Relaxed structures from a DFT study of interstitial H near the interface of SiO2 on the polar faces of 4H-SiC

They can include metastable forms and reference structures, such as a clean host or a free molecule. Learned potentials proposed many of the starting structures, and made any amorphous part.

A periodic cell (C182H17O126Si240, net moment 1 μB), relaxed in HSE06:
565
Lattice="10.6704 11.089 0 -11.524 11.089 0 -0.8096 0.6209 25.9901" pbc="T T T"
C 4.075 4.652 0.511
C 3.629 15.711 0.512
C -7.924 7.62 0.637
C -1.134 3.042 0.655
C 0.989 5.313 0.734
C -4.941 6.848 0.711
C 6.174 6.873 0.737
C 3.159 7.625 0.663
C -2.826 9.03 0.707
C -3.559 12.134 0.749
C -6.579 12.731 0.658
C 4.496 12.705 0.66
C 0.538 16.391 0.744
C 1.89 2.379 0.751
C -1.903 6.057 0.783
C 0.18 8.288 0.819
C 8.295 9.022 0.798
C -5.786 9.813 0.793
C 5.306 9.79 0.83
C -8.763 10.562 0.77
C 2.308 10.565 0.804
C -0.677 11.201 0.787
C 10.449 11.185 0.781
C 1.454 13.467 0.784
C -1.509 14.139 0.812
C 6.589 14.948 0.786
C -4.485 14.981 0.798
C -2.341 17.154 0.825
C -0.234 19.375 0.834
C 7.455 11.97 1.028
Si 2.76 5.852 1.204
Si -7.892 13.995 1.232
Si 2.324 16.936 1.179
Si 0.582 3.571 1.331
Si -3.239 7.313 1.339
Si -6.217 8.079 1.34
Si -4.061 10.324 1.285
Si 3.196 13.979 1.251
Si -5.776 16.223 1.312
Si 5.305 16.201 1.302
Si -2.372 4.307 1.353
Si -0.226 6.58 1.444
Si 4.872 8.071 1.372
Si 1.886 8.818 1.375
Si -1.12 9.497 1.389
Si 7.011 10.242 1.427
Si -7.051 11.046 1.372
Si 4.035 11.03 1.39
Si -10.052 11.749 1.393
Si 1.022 11.754 1.415
Si 9.18 12.437 1.405
Si 6.161 13.227 1.363
Si -4.922 13.267 1.369
Si 0.178 14.669 1.406
Si -2.783 15.407 1.411
Si -3.656 18.403 1.4
Si 1.479 19.907 1.356
Si -1.523 20.586 1.427
Si -1.893 12.453 1.518
Si -0.651 17.673 1.459
C 2.752 5.836 3.143
C 2.322 16.927 3.131
C 0.602 3.6 3.224
C -2.363 4.343 3.236
C -3.219 7.309 3.225
C -6.218 8.066 3.222
C -4.062 10.308 3.2
C -7.058 11.034 3.249
C -7.905 13.985 3.16
C 3.19 13.98 3.175
C -5.795 16.196 3.212
C 5.297 16.191 3.2
C 1.483 19.892 3.243
C -0.226 6.565 3.293
C 4.872 8.057 3.251
C 1.9 8.8 3.254
C -1.101 9.516 3.268
C 7.016 10.254 3.303
C 4.032 11.026 3.265
C -10.05 11.753 3.267
C 1.036 11.754 3.285
C -1.923 12.473 3.349
C 9.171 12.473 3.285
C -4.929 13.237 3.25
C 6.153 13.228 3.258
C 0.191 14.696 3.28
C -2.787 15.44 3.281
C -0.652 17.658 3.309
C -3.648 18.394 3.276
C -1.516 20.607 3.295
Si 2.329 4.115 3.809
Si -3.659 5.583 3.842
Si 4.444 6.328 3.846
Si -4.503 8.563 3.834
Si -6.217 14.472 3.849
Si 1.914 15.211 3.832
Si 4.021 17.425 3.827
Si 0.199 1.888 3.899
Si -0.661 4.833 3.876
Si 1.492 7.064 3.861
Si -1.519 7.797 3.89
Si 6.582 8.535 3.901
Si -7.487 9.304 3.871
Si 3.603 9.297 3.888
Si 0.613 10.021 3.895
Si -2.373 10.745 3.908
Si 8.726 10.749 3.911
Si -5.352 11.514 3.869
Si 5.739 11.504 3.896
Si -8.337 12.266 3.859
Si 2.756 12.262 3.872
Si -0.22 12.983 3.938
Si -3.226 13.718 3.903
Si 7.87 13.709 3.874
Si 4.879 14.469 3.855
Si -1.08 15.93 3.908
Si -4.085 16.672 3.877
Si 1.071 18.158 3.859
Si -1.942 18.889 3.916
Si 0.199 21.113 3.896
C 2.333 4.116 5.723
C -3.656 5.588 5.736
C 4.449 6.334 5.743
C -4.507 8.559 5.733
C -6.216 14.465 5.747
C 1.916 15.211 5.74
C 4.026 17.428 5.729
C 0.195 1.892 5.78
C -0.659 4.841 5.757
C 1.489 7.067 5.751
C -1.516 7.801 5.769
C 6.583 8.545 5.781
C -7.489 9.3 5.763
C 3.605 9.297 5.777
C 0.618 10.025 5.784
C -2.376 10.75 5.785
C 8.725 10.755 5.79
C -5.355 11.501 5.758
C 5.737 11.5 5.778
C -8.341 12.258 5.76
C 2.755 12.258 5.77
C -0.229 12.984 5.806
C -3.23 13.717 5.779
C 7.869 13.713 5.761
C 4.883 14.466 5.751
C -1.083 15.936 5.782
C -4.084 16.676 5.764
C 1.067 18.159 5.753
C -1.941 18.893 5.791
C 0.198 21.115 5.785
Si 0.633 3.621 6.372
Si -2.372 4.353 6.365
Si 2.755 5.833 6.383
Si -0.221 6.57 6.366
Si -3.235 7.319 6.358
Si -6.212 8.062 6.371
Si 4.877 8.056 6.394
Si 1.903 8.791 6.396
Si -1.091 9.525 6.401
Si -4.084 10.271 6.396
Si 7.014 10.271 6.409
Si -7.061 11.023 6.392
Si 4.033 11.021 6.405
Si -10.045 11.756 6.401
Si 1.052 11.753 6.41
Si -1.948 12.479 6.391
Si 9.15 12.482 6.386
Si -4.942 13.222 6.38
Si 6.158 13.223 6.382
Si -7.917 13.977 6.384
Si 3.185 13.978 6.393
Si 0.213 14.716 6.388
Si -2.797 15.444 6.383
Si -5.798 16.192 6.37
Si 5.302 16.196 6.359
Si 2.336 16.93 6.386
Si -0.642 17.665 6.381
Si -3.659 18.405 6.386
Si 1.483 19.884 6.395
Si -1.513 20.62 6.409
C -2.369 4.354 8.243
C -0.216 6.577 8.241
C -3.239 7.328 8.232
C -5.8 16.197 8.249
C 5.299 16.2 8.242
C 0.641 3.624 8.251
C 2.755 5.836 8.278
C -6.212 8.061 8.265
C 4.882 8.06 8.28
C -9.19 8.795 8.283
C 1.904 8.793 8.282
C -1.09 9.531 8.281
C -4.087 10.276 8.285
C 7.014 10.278 8.296
C -7.065 11.019 8.286
C 4.033 11.018 8.295
C -10.048 11.759 8.29
C 1.051 11.757 8.295
C -1.95 12.477 8.258
C 9.148 12.479 8.257
C -4.946 13.213 8.259
C 6.155 13.214 8.262
C -7.914 13.973 8.282
C 3.187 13.973 8.288
C 0.218 14.717 8.261
C -2.793 15.444 8.257
C 2.333 16.93 8.282
C -0.637 17.669 8.253
C -3.661 18.417 8.254
C -1.514 20.623 8.29
Si -1.059 3.104 8.846
Si -1.938 6.111 8.82
Si -1.484 14.192 8.85
Si -4.534 14.943 8.837
Si 6.564 14.945 8.836
Si -2.359 17.201 8.833
Si 1.049 5.341 8.907
Si -4.935 6.829 8.888
Si -7.908 7.564 8.919
Si 3.184 7.56 8.919
Si 0.194 8.296 8.898
Si -2.805 9.041 8.899
Si -5.791 9.781 8.922
Si 5.308 9.782 8.929
Si -8.768 10.522 8.915
Si 2.331 10.52 8.918
Si -11.763 11.266 8.91
Si -0.667 11.262 8.905
Si -3.653 12.003 8.913
Si 7.447 12.006 8.92
Si -6.644 12.739 8.938
Si 4.456 12.74 8.943
Si -9.617 13.489 8.921
Si 1.483 13.489 8.924
Si -7.493 15.694 8.917
Si 3.608 15.697 8.918
Si 0.628 16.435 8.915
Si -5.361 17.916 8.896
Si -0.229 19.389 8.907
Si -3.228 20.134 8.914
C -1.046 3.092 10.705
C -1.937 6.118 10.667
C -1.472 14.181 10.706
C -4.542 14.934 10.683
C 6.554 14.936 10.685
C -2.36 17.209 10.677
C 1.049 5.34 10.814
C -4.933 6.828 10.784
C -7.905 7.567 10.823
C 3.191 7.564 10.818
C 0.191 8.292 10.784
C -2.806 9.041 10.79
C -5.791 9.78 10.825
C 5.308 9.784 10.829
C -8.772 10.524 10.802
C 2.328 10.523 10.801
C -11.767 11.274 10.799
C -0.671 11.272 10.79
C -3.65 12.008 10.818
C 7.45 12.012 10.829
C -9.618 13.498 10.825
C 1.48 13.501 10.823
C -7.488 15.696 10.82
C 3.611 15.699 10.823
C 0.626 16.434 10.82
C -5.358 17.917 10.786
C -0.235 19.385 10.794
C -3.232 20.136 10.806
C -6.647 12.737 10.864
C 4.453 12.74 10.868
Si -2.367 4.353 11.089
Si -2.793 15.442 11.089
Si -5.327 5.091 11.391
Si 2.762 5.842 11.449
Si -0.261 6.559 11.392
Si -3.217 7.297 11.384
Si -9.202 8.799 11.42
Si 1.895 8.797 11.41
Si -1.089 9.539 11.384
Si -4.08 10.277 11.434
Si 7.015 10.283 11.45
Si -10.054 11.765 11.406
Si 1.043 11.766 11.393
Si -1.943 12.512 11.442
Si -4.921 13.25 11.445
Si 0.176 14.714 11.449
Si -5.754 16.179 11.384
Si -0.685 17.651 11.401
Si -3.643 18.387 11.391
Si -1.513 20.632 11.399
Si -1.512 1.426 11.455
Si 0.601 3.62 11.452
Si -6.198 8.057 11.467
Si 4.9 8.058 11.46
Si -7.078 10.996 11.479
Si 4.023 11 11.481
Si 6.177 13.253 11.454
Si -7.925 13.988 11.496
Si 3.172 13.992 11.496
Si 2.339 16.933 11.458
C -2.36 4.338 12.812
C -2.788 15.427 12.81
C -1.087 9.555 13.248
C 1.044 11.773 13.242
C -5.28 5.078 13.271
C -0.288 6.531 13.291
C -3.198 7.267 13.279
C -9.222 8.796 13.292
C 1.876 8.797 13.279
C -4.079 10.278 13.32
C 7.011 10.286 13.341
C -10.05 11.767 13.261
C -5.708 16.169 13.259
C -0.715 17.623 13.3
C -3.626 18.358 13.283
C -1.511 20.648 13.267
C -1.517 1.453 13.429
C 0.562 3.625 13.402
C 2.783 5.859 13.352
C -6.18 8.05 13.411
C 4.918 8.056 13.393
C -7.079 10.978 13.402
C 4.019 10.986 13.404
C -1.95 12.54 13.407
C -4.905 13.264 13.374
C 6.192 13.268 13.384
C 0.134 14.722 13.393
C 2.358 16.949 13.364
C -7.941 14.009 13.455
C 3.151 14.014 13.451
Si -0.905 4.792 13.839
Si -3.46 5.435 13.789
Si -1.504 7.815 13.84
Si -1.334 15.882 13.838
Si -3.888 16.524 13.786
Si -2.744 2.882 13.871
Si -6.539 6.292 13.937
Si 4.556 6.3 13.911
Si 1.418 7.074 13.885
Si -10.482 10.047 13.882
Si 0.612 10.049 13.851
Si -2.37 10.774 13.918
Si 8.725 10.776 13.933
Si 2.728 12.243 13.944
Si -3.172 13.969 13.864
Si 0.992 18.161 13.896
Si -1.933 18.905 13.851
Si 0.222 1.874 13.989
Si 2.247 4.194 14.028
Si -4.435 8.525 13.956
Si 6.659 8.527 13.958
Si -7.545 9.212 14.035
Si 3.556 9.219 14.014
Si -5.355 11.517 13.959
Si 5.735 11.53 13.994
Si -8.364 12.236 13.957
Si -0.216 12.972 13.953
Si -6.174 14.503 13.951
Si 4.916 14.501 13.96
Si 1.814 15.286 14.039
C -2.378 4.407 15.128
C -2.805 15.491 15.125
H 1.252 7.151 15.331
H 0.83 18.235 15.343
O 4.814 6.169 15.537
O -1.56 7.95 15.47
O -10.429 10.218 15.526
O 0.65 10.232 15.486
O -2.364 10.514 15.549
O -1.997 19.038 15.48
O 0.423 1.659 15.649
O 1.998 4.474 15.642
O -6.287 6.141 15.566
O -4.107 8.563 15.585
O 6.98 8.56 15.587
O 3.347 8.947 15.626
O 8.726 10.514 15.562
O -5.453 11.531 15.576
O 5.608 11.595 15.615
O -8.574 12.12 15.586
O 2.504 12.141 15.571
O -0.034 12.775 15.607
O -5.994 14.722 15.578
O 5.063 14.694 15.593
O -7.781 8.933 15.65
O 1.556 15.573 15.656
Si -2.613 9.007 16.121
Si -3.054 20.094 16.13
H -2.393 4.447 16.213
Si -9.998 11.637 16.213
Si 1.062 11.663 16.153
H -2.822 15.532 16.21
Si -6.32 16.009 16.502
Si 4.746 15.97 16.536
O 2.478 6.748 17.034
H -0.712 1.746 17.091
Si 2.423 5.142 17.061
Si -8.038 8.245 17.113
Si 3.037 8.268 17.077
Si -5.302 11.847 17.138
H -1.138 12.9 17.084
Si 1.96 16.218 17.097
O 2.008 17.835 17.09
Si 5.787 11.836 17.196
O -4.08 12.883 17.315
O 6.998 12.884 17.395
O 3.433 15.648 17.414
O -7.628 15.655 17.378
O -5.245 16.387 17.64
O -4.839 5.181 17.689
O -2.367 8.953 17.691
O 1.12 11.538 17.742
O -6.637 12.56 17.728
O -2.797 20.043 17.696
O -6.585 8.201 17.801
O 6.115 10.384 17.838
O -9.877 11.501 17.813
O 4.44 8.278 17.862
O 1.906 9.075 17.898
O -5.04 10.418 17.865
O 4.465 12.453 17.914
O -1.518 12.694 17.946
O -1.092 1.526 17.95
O -9.037 9.098 18.06
O 1.533 4.631 18.306
O 1.063 15.676 18.329
Si -2.933 13.293 18.377
Si 8.194 13.264 18.411
O -2.329 3.796 18.502
O -2.831 14.916 18.506
Si -5.54 9.083 18.641
O -2.182 6.493 18.696
Si 5.551 9.114 18.672
Si 1.343 10.307 18.779
O -2.583 17.617 18.758
Si -2.736 7.996 18.935
Si -9.63 10.328 18.931
O -4.344 8.077 19.041
Si -3.173 19.116 18.958
O 6.736 8.08 19.052
Si -6.953 13.323 19.124
Si -5.649 16.143 19.232
Si -5.221 4.948 19.289
Si 4.089 13.229 19.297
O -8.503 13.738 19.265
O 2.542 13.696 19.299
O -6.009 14.58 19.388
Si -2.388 5.085 19.479
O -0.062 10.027 19.509
O 5.05 14.492 19.519
Si -2.845 16.196 19.501
Si 1.947 3.782 19.631
Si 1.439 14.802 19.657
H -6.718 17.022 19.69
O -0.365 21.119 19.656
O -3.369 12.602 19.774
O 7.806 12.626 19.847
H 4.41 16.95 19.754
O 2.41 10.642 19.923
O -6.244 9.572 19.995
O 4.893 9.666 20.018
O -3.86 5.173 20.142
O -8.593 10.678 20.147
O -4.324 16.35 20.138
O 0.598 3.092 20.182
O 0.078 14.111 20.196
O -2.089 8.588 20.28
O -6.561 12.266 20.27
O -2.532 19.771 20.275
O 4.342 12.217 20.53
O -1.269 4.923 20.628
Si -1.04 9.719 20.749
Si 3.841 10.682 20.681
Si -7.048 10.787 20.663
O -1.761 15.953 20.665
O 2.52 4.754 20.828
Si -1.436 20.814 20.826
O 1.988 15.754 20.88
Si -0.42 3.711 21.283
O -1.878 10.997 21.27
Si -2.868 12.278 21.266
Si 8.373 12.363 21.327
Si -0.958 14.699 21.302
O 9.311 11.044 21.355
O 1.152 6.808 21.73
O -1.997 13.56 21.749
O -1.399 2.546 21.766
O 0.617 17.787 21.787
O -0.158 9.119 21.97
Si 1.763 5.36 22.135
O -0.671 20.103 22.063
O 3.799 10.171 22.183
O -6.6 10.715 22.219
O -4.184 12.035 22.196
Si 1.217 16.333 22.187
O 7.091 12.256 22.325
O 0.523 4.343 22.455
O -0.027 15.309 22.5
Si 0.277 7.762 22.7
Si -0.243 18.734 22.776
H 3.25 10.506 22.895
Si -5.478 11.545 23.059
O -1.051 6.97 23.196
O -1.569 17.901 23.237
O 2.641 5.592 23.473
O 2.106 16.567 23.521
Si 6.345 12.47 23.741
O 4.736 12.56 23.829
O -6.269 12.696 23.841
O -1.922 4.569 23.93
O 1.181 8.039 24.012
O -2.704 15.561 24.142
O 0.715 19.031 24.053
O 3.716 14.777 24.241
O -6.018 5.984 24.324
O -7.163 8.168 24.281
O -4.419 8.245 24.311
O 3.926 8.201 24.334
O 6.569 8.522 24.321
O -4.943 10.65 24.282
O -11.034 11.286 24.33
O -7.369 14.834 24.254
O -6.377 17.152 24.345
O -1.376 1.955 24.357
Si -1.367 6.006 24.439
O -8.675 10.123 24.359
O 2.425 10.175 24.432
O -2.396 10.394 24.356
O -0.004 11.237 24.374
O -8.852 12.69 24.38
O 2.171 12.693 24.389
O -1.753 13.133 24.351
O -2.66 21.346 24.417
O 6.913 13.833 24.454
Si -1.968 16.991 24.502
O 6.546 11.131 24.616
Si -7.783 16.323 24.611
Si 3.258 16.251 24.617
Si -2.243 3.254 24.816
Si -5.78 7.506 24.835
Si -8.651 8.565 24.778
Si 2.449 8.596 24.82
Si -3.792 9.683 24.843
Si -7.41 13.33 24.763
Si 3.636 13.285 24.768
Si 5.333 7.595 24.867
Si -9.546 11.339 24.92
Si -1.472 11.636 24.916
Si 9.702 11.585 24.927
Si 7.385 9.799 24.952
Si 1.479 11.355 24.97
Si -2.722 14.218 25.079
O 0.014 5.813 25.29
O -2.513 6.727 25.34
O -0.564 16.791 25.326
O -4.065 13.228 25.365
O -3.041 17.865 25.37
H 1.021 2.979 25.645
H -0.639 8.873 25.714
H -6.624 10.447 25.691
H 4.528 10.447 25.728
H 0.556 14.096 25.68
H 5.8 15.542 25.683
H -5.26 15.593 25.694
H -1.082 19.957 25.731
